DFT results

DFT (r2SCAN) gives bcc Mo symmetric tilt Σ9 (114)/[1-10] GB with Na solute (1 solute atom per 0.84 nm²) (remark: not checked against measurements) a ΔE$_{seg}$,FS from substitutional bulk Mo, solute in as-cleaved position, negative if bound of -3.55 eV.
DFT (r2SCAN) gives the Ge-decorated Mo(110)–bcc Ta(110) coincidence interface (one impurity atom per 0.63 nm², near-coincidence match of 9:8 surface cells, in-plane rotation 19.5°, misfit accommodated by straining the tantalum 1.1% and 1.1%) (remark: not checked against measurements; an idealized interface, with no sites tried inside the Ta; an atom of the conductor has entered the other material) a surface segregation energy of the solute at the Ta fracture surface relative to a substitutional site in bulk Mo (negative = favorable) of -2.17 eV.
DFT (r2SCAN) gives Ni segregant at the N-terminated Mo(110)/TiN(111) coincidence interface (one impurity atom per 0.98 nm², near-coincidence match of 14:13 surface cells, in-plane rotation 0.8°, misfit accommodated by straining TiN 0.2% and -2.7%) (remark: not checked against measurements; an idealized interface, with no sites tried inside the TiN; the fracture surfaces are metastable) a free-surface segregation energy of a substitutional solute in bulk molybdenum, segregated to the TiN fracture surface (negative if bound) of -1.30 eV.